Ti4ReAl3 (I4/mmm), (101) surface | DFT (r2SCAN) | γ_surf: 2.10 J m⁻²
hexagonal B2Ru3Th(10-10) surface (P6/mmm, no. 191) | DFT (r2SCAN) | γ_surf: 2.31 J m⁻²
Zr2Cd (I4/mmm), (110) surface | DFT (r2SCAN) | γ_surf: 1.64 J m⁻²
hexagonal AgScSn(20-21) surface (P-62m, no. 189) | DFT (r2SCAN) | γ_surf: 1.09 J m⁻²